Simulation summary

crystal & space group & system & theory & remark & result \\
\hline
Hf2Zr4B3C & C2 & - & LDA & - & near-Fermi-level density of states (DOS, window half-width ≈ 0.2 eV) 0.637 states/eV per atom \\
LaRuCoAs2 & I-4m2 & on the lattice of SrRuCoAs2 & r²SCAN+SOC & - & near-Fermi-level density of states (DOS, window half-width ≈ 0.2 eV) 0.481 states/eV per atom \\
Ca1 Cu1 O2 & P4/mmm, no. 123 & ε_[110] = +1.5%, uniaxial & HSE & - & near-Fermi-level density of states (DOS, window half-width ≈ 0.2 eV) 0.141 states/eV per atom; strain-induced change in total energy 2.757 meV/atom; uniaxial stress (tension positive) 5.012 GPa \\
Cu1 Sc1 Si1 & P6$_{3}$/mmc, no. 194 & (0001) in-plane biaxial strain of +1.6% & GGA-PBEsol & - & near-Fermi-level density of states (DOS, window half-width ≈ 0.2 eV) 0.494 states/eV per atom; strain-induced change in total energy 6.291 meV/atom; mean biaxial stress (tension positive) 4.054 GPa \\
Ge3 Ru1 Si1 W1 & Amm2, no. 38 & - & LAK & - & near-Fermi-level density of states (DOS, window half-width ≈ 0.2 eV) 0.575 states/eV per atom \\
Ge1 La1 P1 Ru2 & I4mm, no. 107 & (001) in-plane biaxial strain of -1% & BLYP & - & near-Fermi-level density of states (DOS, window half-width ≈ 0.2 eV) 0.467 states/eV per atom \\
Bi2 Sc1 V2 Zr1 & I4mm, no. 107 & - & r²SCAN+SOC & - & near-Fermi-level density of states (DOS, window half-width ≈ 0.2 eV) 0.683 states/eV per atom \\
Al1 Mg1 Y1 Zn2 & I-4m2, no. 119 & - & HSE & - & near-Fermi-level density of states (DOS, window half-width ≈ 0.2 eV) 0.381 states/eV per atom \\
Ga1 Pt1 Zn2 & P4/mmm, no. 123 & - & HISS & - & near-Fermi-level density of states (DOS, window half-width ≈ 0.2 eV) 0.175 states/eV per atom \\
In1 Ti3 & I4/mmm, no. 139 & - & LDA (VWN) & - & near-Fermi-level density of states (DOS, window half-width ≈ 0.2 eV) 1.013 states/eV per atom; ⟨v$_{F}$⟩ 2.320 10⁵ m/s \\
Ag2 Sr1 Zr1 & P4/mmm, no. 123 & - & r²SCAN+SOC & - & near-Fermi-level density of states (DOS, window half-width ≈ 0.2 eV) 1.006 states/eV per atom; ⟨v$_{F}$⟩ 2.852 10⁵ m/s \\
cerium oxytelluride & P-3m1, no. 164 & - & GGA-PBEsol & - & near-Fermi-level density of states (DOS, window half-width ≈ 0.2 eV) 2.320 states/eV per atom; spin polarization near E$_{F}$ 91.87 %; largest local magnetic moment (spin contribution) 0.763 Bohr magnetons \\
platinum monoboride & Cmcm, no. 63 & at the lattice parameters of NiB & HISS & - & near-Fermi-level density of states (DOS, window half-width ≈ 0.2 eV) 0.125 states/eV per atom \\
W7Ag & C2/m & - & LDA & - & near-Fermi-level density of states (DOS, window half-width ≈ 0.2 eV) 0.507 states/eV per atom \\
WNbMo4 & P-3m1 & - & r²SCAN & doubtful & near-Fermi-level density of states (DOS, window half-width ≈ 0.2 eV) 0.493 states/eV per atom \\
dicobalt silicide & Fm-3m, no. 225 & (001) in-plane biaxial strain of +2% & WC & - & near-Fermi-level density of states (DOS, window half-width ≈ 0.2 eV) 1.477 states/eV per atom; ⟨v$_{F}$⟩ 2.924 10⁵ m/s; spin polarization near E$_{F}$ -34.04 %; largest local magnetic moment (spin contribution) 0.241 Bohr magnetons \\